DFT results

| Crystal | Space group | System | Theory | m$_e$* [mₑ] |
|---|---|---|---|---|
| Ca1 Cd2 P2 | P$\bar{3}$m1 | -2% biaxial strain in the (0001) plane | PBE+D3 | 0.11 |